r2SCAN+rVV10 and PBEsol+U predicts that MnZn4Te5 [I-4, tetragonal] has a high-frequency relative permittivity of 8.56, an ionic part of the relative permittivity of 2.41, a RI of 2.93, a double refraction of 0.001, a reflectance R (hν < Eg) of 0.241 and an electronic polarizability volume of 49.1 Å³ per formula unit.
r2SCAN gives Ac2O3 (actinium oxide) [P-3m1, trigonal] an averaged Ac self-IFC of 195 N/m and an averaged O self-IFC of 105 N/m.
r2SCAN+rVV10 gives Mg3HgTe4 [P-43m] (at 300 K) a median mean free path (MFP) of heat-conducting phonons of 20 nm, a median phonon group velocity (heat-carrying modes) of 1.5 km/s and a median lifetime of heat-carrying phonons of 14 ps.
r2SCAN+rVV10 and r2SCAN gives Mg2HgZnSe4 [I-42m] a band center of the strongest IR absorption of 286 cm^-1, an infrared intensity IIR of the strongest IR-active phonon of 638 km/mol, a combined IR intensity of all vibrational modes of 1868 km/mol and a maximum polar-mode LO frequency ωLO of 330 cm^-1.